Computed values

LiPt₂In₂Sn in P6₃/mmc by r²SCAN -> theoretical density 11.05 g cm⁻³, cohesive energy 4.05 eV/atom, DOS at the Fermi level 0.288 per eV per atom
Sr10Au5Bi2Sb3 in I4/mmm by r2SCAN+rVV10 -> theoretical density 7.21 g cm⁻³, decomposition energy (negative if stable) 23 meV atom⁻¹, cohesive energy 3.60 eV/atom
B3 magnesium telluride by r2SCAN+rVV10 -> theoretical density 3.78 g cm⁻³, decomposition energy (negative if stable) -492 meV atom⁻¹, cohesive energy 3.19 eV/atom; vs experiment: MgTe (phase not stated): cohesive energy 571 kJ/mol (heats of formation); MgTe (wurtzite, P63mc): density 3.85 g/cm³
Ta₃Zn₃C in Fd-3m by r²SCAN -> theoretical density 12.58 g cm⁻³, decomposition energy (negative if stable) -26 meV atom⁻¹, cohesive energy 5.52 eV/atom, DOS at the Fermi level 0.32 per eV per atom